Computed values

Compound & Symmetry & Functional & Remark & Result \\
\hline
NaZr2NbN4 & Cmmm & HSE06 & - & highest magnetic moment on any atom 0.12 μB; magnetic polarization J 0.05 T \\
B2 YIr & Pm-3m & r2SCAN & the magnetic order is undecided & highest magnetic moment on any atom 0.22 μB; magnetic polarization J 0.00 T; Fermi-level spin polarization magnitude 0.0 %; lowest energy among non-FM spin configurations, referenced to FM -3 meV per magnetic atom \\
NiPS4 & P42/mcm & r2SCAN & - & highest magnetic moment on any atom 0.62 μB; magnetic polarization J 0.00 T; lowest energy among non-FM spin configurations, referenced to FM -19 meV per magnetic atom \\
Sc₂Fe₂Ge₂C & C2/m & r2SCAN & - & highest magnetic moment on any atom 2.17 μB; magnetic polarization J 0.00 T; Fermi-level spin polarization magnitude 0.0 %; lowest energy among non-FM spin configurations, referenced to FM -109 meV per magnetic atom \\